Zr3N2O3 (Cmc21) by HSE06@PBE -> calculated minimum direct band gap 4.345 eV
cubic antiperovskite Li3OCl, +1.5% (111) biaxial strain by GW (G0W0@PBE) -> calculated minimum direct band gap 7.118 eV
As2Se3 (P2_1/c, monoclinic) by revPBE+D3(BJ) -> calculated minimum direct band gap 1.153 eV; vs expt.: As2Se3 (phase not stated): smallest direct gap 2.2 eV (single crystal, optical absorption and photoconduction)
Li2NbBiO6 (R3, rhombohedral) by HSE06@PBE -> calculated minimum direct band gap 2.862 eV
cubic BaSO4 by LDA -> calculated minimum direct band gap 4.326 eV
GeSiO4 (P321, trigonal), +2% [0001] uniaxial strain by HSE06@PBE -> calculated minimum direct band gap 5.518 eV
Pb2TiZrO6 (P4/mmm, tetragonal) by mBJ -> calculated minimum direct band gap 2.413 eV
CdZnS2 (P3m1), at 6 GPa by PBE -> calculated minimum direct band gap 1.510 eV